First-principles data

* silicon monovacancy near the interface of Si4O5N2 with the (001) face of silicon, 7.7 Å into Si from interface 1, 4-fold Si-coordinated site: TASK (remark: one site in one model; one charge is only metastable; a nearby site is lower; a lower state of another sort isn't counted; the same calculation in HSE06 missed its lab check) transition level above valence band of Si (+2/+1) -0.46 eV
* N on Si's site near the interface of Si3N4 on Si(001), 2.1 Å into the Si from interface 1: HSE (remark: one site in one model; one charge is only metastable; includes a wider rearrangement of the stack; this method missed its lab check) transition level above valence band of Si (-1/-2) 1.22 eV
* C substituting for Si, plus added H, near the SiO2/Si(001) interface in structural model 3, 3.6 Å from interface 1 on the Si side: r²SCAN (remark: one site in one model; the same calculation in HSE06 missed its lab check) transition level above valence band of Si (0/-1) 0.60 eV
* H at an O vacancy near the interface of Al-doped HfO2/SiO2 on Si(001), 0.5 Å into the amorphous SiO2 from interface 2, the first interface of SiO2 with HfO2: HISS (remark: one site in one model; one charge is only metastable; includes a wider rearrangement of the stack; the same calculation in HSE06 missed its lab check) transition level above valence band of Si (+1/0) 2.21 eV
* O_i near the interfaces of ZrO2 with a SiO2 interlayer on Si(001), 2.4 Å into the amorphous SiO2 from interface 3, the second interface of SiO2 with ZrO2, bonded to 2 Si at charge 0, bonded to 2 Si at charge -2: TASK (remark: one site in one model; one charge is only metastable; the defect moves or rebonds away from this site; not converged with the cell's size; the same calculation in HSE06 missed its lab check) transition level above valence band of Si (0/-1) -1.11 eV, transition level above valence band of Si (0/-2) -1.22 eV, transition level above valence band of Si (-1/-2) -1.33 eV
* an O vacancy near the interface of Hf0.5Zr0.5O2/SiO2 on Si(001), 0.9 Å into the amorphous Hf0.5Zr0.5O2 from interface 3, the second interface of SiO2 with Hf0.5Zr0.5O2, at a site bonded to 1 Si + 2 Zr: HISS (remark: one site in one model; one charge is only metastable; the same calculation in HSE06 missed its lab check) transition level above valence band of Si (+1/0) -0.08 eV
* interstitial H near the Al2O3/Si(001) interface, 0.8 Å into the Si from interface 1, the upper (001) face of Si against Al2O3, bonded to 1 O at charge +1, bonded to 1 Si at charge -1: HSE (remark: one site in one model; one charge is only metastable; its depth differs with its charge; this method missed its lab check) transition level above valence band of Si (+1/0) 1.77 eV, transition level below conduction band of Si (+1/0) -0.64 eV, transition level above valence band of amorphous Al2O3 (+1/0) 3.95 eV, transition level below conduction band of amorphous Al2O3 (+1/0) 1.48 eV
* a Si dangling bond (backed by three Si) with added S near the interface of HfO2 on Si(001), 0.6 Å into the Si from interface 1, the upper (001) face of Si against HfO2: HSE (remark: one site in one model; one charge is only metastable; a lower structure may be missing; the passivant also bonds to other atoms; the defect moves or rebonds away from this site; a nearby site is lower; a lower state of another sort isn't counted; includes a wider rearrangement of the stack; this method missed its lab check) transition level above valence band of Si (+1/0) -0.30 eV
* a Si vacancy near the interface of Si2N2O on Si(001), 9.0 Å into the Si from interface 2, at a site bonded to 4 Si: HSE (remark: one site in one model; a nearby site is lower; a lower state of another sort isn't counted; a broken-symmetry spin state; this method missed its lab check) transition level above valence band of Si (+1/0) 0.10 eV, transition level below conduction band of Si (+1/0) 1.02 eV, transition level above valence band of amorphous Si2N2O (+1/0) 1.91 eV, transition level below conduction band of amorphous Si2N2O (+1/0) 3.09 eV